First-principles data

DLPNO-CCSD(T)/CBS//B3LYP-D4 plus ωB97M-V/SMD solvation gives the oxidation of the Si-H bond of SiH3-H by H2O2 in aqueous HCl (+3 explicit H2O, [preassociated etchant] = 1 M, one-step oxidation) (remark: this method missed its lab check; the change with temperature is unreliable; another saddle is lower in this method) a lg(k/s⁻¹) per bond from Eyring theory at 80 °C and c(preassociated etchant) = 1 mol/L of -9.9.

rev-vdW-DF2 gives HfH(NH2) adsorbed on Hf/N-terminated HfN(100) a net charge of the adsorbed species by Bader analysis of -0.29 e, an adsorbate-induced work function change, one adsorbate per 1.03 nm² of -0.02 eV and a largest harmonic frequency of the adsorbed species of 3394 cm⁻¹.

harmonic transition-state theory on r2SCAN+rVV10//rev-vdW-DF2 gives the bond-breaking step CH3CH2OH* → CH2CH2OH* + hydrogen adatom on ruthenium (0001) with a preadsorbed PF3 density of 2.9 nm⁻² (A = 1.02 nm²) (remark: the same calculation in rev-vdW-DF2 missed its lab check on clean surfaces' barriers; any barrier to entering the layer is left out) a log10 of the probability of reaction per impinging gas molecule at 300 °C, provided the layer does not block it of 0.0.

rev-vdW-DF2 predicts that an ordered monolayer of the amine C4H11N (R-NH2 → RNH2*, R = butyl) on bare NiAl(110) (remark: this kind of calculation missed its lab check) has a surface coverage giving the lowest energy per molecule, out of 3.46 and 4.33 of 3.46 molecules/nm².

r2SCAN on r2SCAN+rVV10 geometries gives an N atom (bonded to 2 C and Hf, and to La of the surface; one of 3 alike) of intact adsorbed Hf(NMe2)4 on La2O3(0001) (hexagonal phase, clean surface) (areal coverage of 0.83 per square nanometer) a ground-state q_Bader(N) of -1.29 e and a range (max − min) of N 1s shifts over like atoms in the initial-state approximation of 0.15 eV.

optB86b-vdW on r2SCAN geometries predicts that Bi diffusion by exchange with a vacancy in zirconium(III) nitride (space group Fm-3m) (Zr-site substitutional–vacancy pair, vacancy also on the Zr site) (remark: the same calculation in r2SCAN missed its lab check) has an Ea for diffusion at constant cv of 3.98 eV.

ωB97M(2) with measured sublimation enthalpies gives the reaction Co(Me-amd)2(g) + 7 CH3CH(CH3)OH(g) → Co(s) + 7 CH3C(CH3)O(g) + 2 N2(g) + 8 CH4(g) (Me-amd: N,N'-dimethylacetamidinate) (remark: the same calculation in ωB97M-V missed its lab check) a reaction enthalpy at 298 K of -3.55 eV.

HSE06 on r2SCAN geometries predicts that α-Ga2O3:Ce (R-3c) with Ce_Ga on 6.25% of Ga sites, 2.6×10²¹ cm⁻³ (periodic dopants in the neutral charge state, lattice vectors of the r2SCAN-relaxed undoped host, spin-orbit effects omitted) (remark: not checked against measurements) has a calculated band gap Eg of the undoped host of 4.616 eV and a calculated doped-supercell band gap (filled to empty bands, sampled k-points) of 1.156 eV.

r2SCAN on HSE06 geometries predicts that La on Hf's site next to N on O's site in HfZrO4 (space group Pc) (polar orthorhombic phase, Hf and Zr in alternate (001) planes, charge +1, spin 1/2, on the O site with 2 Hf and 2 Zr at a mean 2.19 Å, about C1 symmetry, nucleus: O with 2 Hf at 2.11 to 2.25 Å and 2 Zr at 2.16 to 2.38 Å, 2.63 Å from the atom with the most spin) (remark: this charge is never the stable one) has an e²qQ/h for ¹⁷O of 1.09 MHz and a net spin within the atom's Voronoi cell of 0.017 electrons.

PBEsol on rescaled r2SCAN geometries gives the complex of two chlorine atoms replacing two molybdenum atoms in molybdenum (space group Im-3m) (108 sites, pair separation 4.46 Å, site-to-site distance 4.46 Å, zero shared host neighbours) (remark: the same calculation in r2SCAN missed its lab check on indium's pairs in Cu and Ag; may not be converged with the k-mesh) a binding energy Eb (positive values indicate an attractive interaction) of 0.028 eV.

ωB97M-V/SMD//B3LYP-D4 predicts that the third intermediate in the aqueous cleavage of the B-N bond of B(NH2)2-NHB(NH2)2 (a cluster model of boron nitride) by HF2⁻ (3 further explicit waters, etchant at 1 mol/L, associative path; at this point: adduct) has a Wiberg index of the scissile B–N bond to the leaving group of 0.61, an IAO charge on the central B atom of 0.83 e, a q_IAO(leaving N) of -0.71 e and a Wiberg bond order of the new B–F bond of 0.67.

RPBE ΔSCF on r2SCAN+rVV10 geometries gives a C atom (in C2H6Al; bonded to 3 H and Al) of the adsorbed product of the step AlHMe2 → AlMe2* + H* on clean W(110) surface (areal coverage of 0.88 per square nanometer) (remark: not checked against measurements; the product may have lower forms) a core-level C 1s binding-energy shift (relative to C bonded to 3 H and Al in gaseous AlHMe2, after adding the adsorbate-free surface's work function) of -1.68 eV.

r2SCAN+rVV10 gives Sn_Te in magnesium cadmium telluride Mg3CdTe4 (space group P-43m) (atomically ordered alloy) (remark: the spin is unsure) a number of singly occupied orbitals in the +4 charge state of 0.0, a number of singly occupied orbitals in the +2 charge state of 0.0, a number of singly occupied orbitals in the 0 charge state of 2, a number of singly occupied orbitals in the -1 charge state of 1, a number of singly occupied orbitals in the -2 charge state of 0.0 and a μ_Sn in the PAW sphere at defect charge state q = 0 of 0.57 μ_B.

r2SCAN ΔSCF on r2SCAN+rVV10 geometries gives a B atom (in B2H6; bonded to 4 H, and to Hf of the surface) of reacted B2H6 (rearranged) on HfO2(001) (monoclinic, fluorinated, bridging F: 7.6 nm⁻²) (areal coverage of 0.95 per square nanometer) (remark: not checked against measurements; one of several forms of this termination; the surface is metastable, as it has a lower form; other products may be lower) a ΔBE(B 1s) vs. B bonded to 4 H and B in B2H6(g) of -2.74 eV, an initial-state contribution to the B 1s core-level shift relative to B bonded to 4 H and B in gas-phase B2H6 of -0.81 eV and a final-state contribution to the B 1s core-level shift relative to B bonded to 4 H and B in gas-phase B2H6 of -1.93 eV.

r2SCAN+rVV10 predicts that an N atom (in C4H12N, which has no bond to the surface; bonded to 2 H and 2 C; donating 2 H bonds to O) of reacted HNEt2 (turned into C4H12N (with H from the slab, with no bond to the surface)) on α-quartz SiO2(0001) with a geminal silanol surface concentration of 9.7 × 10¹⁴ cm⁻² (areal coverage of 0.70 per square nanometer) (remark: other products may be lower) has a distance from N to its nearest bonded H neighbour of 1.02 angstrom, a maximum bond distance r_max(N–H) of 1.15 angstrom, a length of the N–C bond of 1.48 angstrom, a shortest H···O distance as hydrogen-bond donor of 1.36 angstrom and a perpendicular height above the outermost heavy atom of the adsorbate-free substrate of 2.0 angstrom.

r2SCAN predicts that tantalum trialuminide (space group I4/mmm) (D022 structure, uniaxial tension along [100] at a constant hydrostatic pressure of 8 GPa, all other stress components relaxed, stress and strain measured from the hydrostatic state) (remark: past the first instability in r2SCAN) has a volumetric strain at a tensile strain of 17.5% of 1.4 %.